| crystal | symmetry | case | theory | result | measured |
|---|---|---|---|---|---|
| AlAgSiSe4 | I-4, No. 82 | - | r2SCAN+rVV10 | D_calc 4.55 g/cm³; signed distance to the hull of all other phases (positive above) 6 meV/atom; E_coh 3.84 eV atom⁻¹ | - |
| BeCdSe2 | Pna21, No. 33 | - | r2SCAN+rVV10 | D_calc 5.28 g/cm³; signed distance to the hull of all other phases (positive above) 20 meV/atom; E_coh 3.47 eV atom⁻¹ | - |
| AuNb | Cmme, No. 67 | - | r2SCAN meta-GGA | D_calc 13.63 g/cm³; E_coh 5.04 eV atom⁻¹; electronic DOS g(E_F) 0.64 per eV per atom | - |
| Mn12Ge5 | C2/m, No. 12 | - | r2SCAN meta-GGA | D_calc 6.78 g/cm³; signed distance to the hull of all other phases (positive above) 52 meV/atom; E_coh 3.54 eV atom⁻¹; electronic DOS g(E_F) 0.47 per eV per atom | - |
| SrMg2V2O8 | I41cd | - | r2SCAN meta-GGA | D_calc 3.85 g/cm³; signed distance to the hull of all other phases (positive above) -11 meV/atom; E_coh 5.81 eV atom⁻¹ | - |
| ReTe8Se7O32 | P1 | - | r2SCAN meta-GGA | D_calc 4.97 g/cm³; signed distance to the hull of all other phases (positive above) 72 meV/atom; E_coh 3.70 eV atom⁻¹ | - |
| MgGa2Te4 | I-4 | - | r2SCAN+rVV10 | D_calc 5.01 g/cm³; signed distance to the hull of all other phases (positive above) -5 meV/atom; E_coh 3.13 eV atom⁻¹ | - |
| Gd2W3O12 | Pbcn | - | r2SCAN meta-GGA | D_calc 4.73 g/cm³; signed distance to the hull of all other phases (positive above) 32 meV/atom; E_coh 6.69 eV atom⁻¹ | Gd2W3O12 (C2/c): density 7470 kg/m³ |
| Rb2Sn2O3 | R-3m | - | rev-vdW-DF2 | D_calc 4.64 g/cm³; signed distance to the hull of all other phases (positive above) 5 meV/atom | - |
| Sn4Ac2Sr3 | Pnma, No. 62 | spin-restricted | r2SCAN+rVV10 | D_calc 6.21 g/cm³; E_coh 3.92 eV atom⁻¹ | - |
| rock-salt DyP | - | - | GGA-PBEsol | D_calc 7.35 g/cm³; signed distance to the hull of all other phases (positive above) -228 meV/atom; electronic DOS g(E_F) 0.12 per eV per atom | density 7.107 g/cm³ (X-ray) |
| Au5Sc4Ca | P4/mmm, No. 123 | - | r2SCAN meta-GGA | D_calc 9.94 g/cm³; signed distance to the hull of all other phases (positive above) 8 meV/atom; E_coh 4.38 eV atom⁻¹; electronic DOS g(E_F) 0.56 per eV per atom | - |
| AgGeSiP3 | Cm, No. 8 | - | r2SCAN meta-GGA | D_calc 4.15 g/cm³; signed distance to the hull of all other phases (positive above) 23 meV/atom; electronic DOS g(E_F) 0.04 per eV per atom | - |
| Hf3Lu4O12 | P-1, No. 2 | - | r2SCAN meta-GGA | D_calc 9.94 g/cm³; signed distance to the hull of all other phases (positive above) -15 meV/atom; E_coh 7.56 eV atom⁻¹ | - |
| UErN2 | P4/mmm, No. 123 | - | r2SCAN meta-GGA | D_calc 12.58 g/cm³; signed distance to the hull of all other phases (positive above) 33 meV/atom; electronic DOS g(E_F) 0.37 per eV per atom | - |
| AlIn5Hf4 | C2/m, No. 12 | spin-restricted | r2SCAN+rVV10 | D_calc 10.21 g/cm³; E_coh 4.61 eV atom⁻¹; electronic DOS g(E_F) 0.454 per eV per atom | - |
| Zn3Ag2Ba | P6/mmm, No. 191 | - | r2SCAN meta-GGA | D_calc 7.22 g/cm³; signed distance to the hull of all other phases (positive above) 70 meV/atom; E_coh 2.20 eV atom⁻¹; electronic DOS g(E_F) 0.48 per eV per atom | - |
| Al24Ga7NiN32 | Cm, No. 8 | - | r2SCAN meta-GGA | D_calc 4.01 g/cm³; signed distance to the hull of all other phases (positive above) 31 meV/atom; E_coh 5.46 eV atom⁻¹ | - |
| In4AgSr | Cmcm, No. 63 | - | r2SCAN+rVV10 | D_calc 7.15 g/cm³; E_coh 2.97 eV atom⁻¹; electronic DOS g(E_F) 0.294 per eV per atom | - |
| LuI3 | P63/mmc, No. 194 | - | r2SCAN+rVV10 | D_calc 4.92 g/cm³; signed distance to the hull of all other phases (positive above) 135 meV/atom; E_coh 3.64 eV atom⁻¹ | LuI3 (R-3): density 5.68 g/cm³ |
| β-WB | Cmcm, No. 63 | - | r2SCAN meta-GGA | D_calc 15.63 g/cm³; signed distance to the hull of all other phases (positive above) 15 meV/atom; E_coh 7.44 eV atom⁻¹; electronic DOS g(E_F) 0.38 per eV per atom | density 16 g/cm³ (β); WB (tetragonal, I41/amd): cohesive energy 7.73 eV per atom (atomization energy from thermochemical data at 298 K) |
| rock-salt LaSb | Fm-3m, No. 225 | - | DFT-LDA | D_calc 6.60 g/cm³; signed distance to the hull of all other phases (positive above) -178 meV/atom; electronic DOS g(E_F) 0.14 per eV per atom | - |
| Al2CTe | I-42d, No. 122 | - | r2SCAN meta-GGA | D_calc 4.31 g/cm³; signed distance to the hull of all other phases (positive above) 103 meV/atom; E_coh 4.53 eV atom⁻¹ | - |
| Ca2FeAlO5 | Ima2 | - | r2SCAN meta-GGA | D_calc 3.75 g/cm³; signed distance to the hull of all other phases (positive above) 7 meV/atom; E_coh 5.81 eV atom⁻¹ | density 3.73 g/cm³ (brownmillerite) |
| arsenopyrite-type FeAsSe | - | - | r2SCAN meta-GGA | D_calc 7.34 g/cm³; signed distance to the hull of all other phases (positive above) 48 meV/atom; E_coh 3.59 eV atom⁻¹ | density 7.24 g/cm³ (arsenopyrite type, 298 K, X-ray density) |
| Zr3AsTe3 | P63/m, No. 176 | - | GGA-PBEsol | D_calc 6.23 g/cm³; signed distance to the hull of all other phases (positive above) 11 meV/atom; electronic DOS g(E_F) 0.55 per eV per atom | - |
| Al2GaInO6 | C2/c, No. 15 | - | r2SCAN+rVV10 | D_calc 4.84 g/cm³; signed distance to the hull of all other phases (positive above) 121 meV/atom; E_coh 5.61 eV atom⁻¹ | - |
| Ti11O18 | P1 | - | r2SCAN meta-GGA | D_calc 4.43 g/cm³; signed distance to the hull of all other phases (positive above) 23 meV/atom; E_coh 6.74 eV atom⁻¹; electronic DOS g(E_F) 0.29 per eV per atom | - |
| Pt4Y3Si4 | Immm, No. 71 | - | r2SCAN meta-GGA | D_calc 9.43 g/cm³; signed distance to the hull of all other phases (positive above) 9 meV/atom; E_coh 6.10 eV atom⁻¹; electronic DOS g(E_F) 0.56 per eV per atom | - |
| Sn3TiO8 | Immm, No. 71 | - | r2SCAN meta-GGA | D_calc 6.30 g/cm³; signed distance to the hull of all other phases (positive above) 28 meV/atom; E_coh 5.27 eV atom⁻¹ | - |
| perovskite-type Rh3GdB | - | - | r2SCAN meta-GGA | D_calc 10.74 g/cm³; signed distance to the hull of all other phases (positive above) -51 meV/atom; E_coh 6.10 eV atom⁻¹; electronic DOS g(E_F) 0.44 per eV per atom | - |
| TiCo5 | Cmmm | - | r2SCAN meta-GGA | D_calc 8.31 g/cm³; signed distance to the hull of all other phases (positive above) 39 meV/atom; E_coh 4.82 eV atom⁻¹; electronic DOS g(E_F) 0.64 per eV per atom | - |